First-principles data

compound	symmetry	functional	remark	formation energy [eV per atom]
ZrMn₂Ga₃	P4/mmm, No. 123	PBEsol	-	-0.22
CaSn2Bi2	R-3m	PET-OMAD-S (machine-learned potential)	-	-0.31
MoNbS₄	Pmma, No. 51	r²SCAN	doubtful: it includes the strain energy of another functional's geometry	-1.10
Fe₂GaSi	P4/mmm, No. 123	RPA@PBEsol	doubtful: it includes the strain energy of another functional's geometry	-0.21
Zr2CrIr2CuGa2	P-4m2	r²SCAN	doubtful: it includes the strain energy of another functional's geometry	-0.58
Mg₂Pb₃S₄Se	Imm2, No. 44	LDA	doubtful: it includes the strain energy of another functional's geometry	-0.78
Nb4CN3	Cmmm	PBEsol	-	-1.08
Gd₂Ni₂In	P4/mbm, No. 127	MACE-MPA-0 (machine-learned potential)	-	-0.51
TiTaCo4Ni2	Pmm2	LDA	doubtful	-0.38
Ta₂SiC	P6₃/mmc, No. 194	LDA	doubtful: it includes the strain energy of another functional's geometry	-0.62
PbZnSe2	P4/mmm	SOGGA	-	-0.29
Ti2MoAl	P4/mmm	RPA@r2SCAN	-	-0.31
RuFe₂AlC	P4/mmm, No. 123	optPBE-vdW	-	-0.16
Re₅FeCo₄	P4/mmm, No. 123	PBEsol	doubtful	0.23
AgCu₃Al₆	P3m1, No. 156	mBEEF	doubtful: it includes the strain energy of another functional's geometry	-0.18
Zr5Se8Te2	P3m1	MACE-MPA-0 (machine-learned potential)	doubtful: it includes the strain energy of another functional's geometry	-1.25